Calculated properties

Within HSE06, an O vacancy close to the o-HfO2(100)/a-SiO2 heterointerface (3.0 Å on the HfO2 (orthorhombic) side of interface 2, site bonded to 4 hafnium atoms) (remark: one site in one model; this method missed its lab check) is found to have an isotropic Hf-177 hyperfine coupling constant of the atom with the largest spin density, charge state +1 of 105.2 MHz.